[r2SCAN] LiInZrSe3 (P21/m): average distance from the Li site to its 8 nearest neighbors = 2.773 Å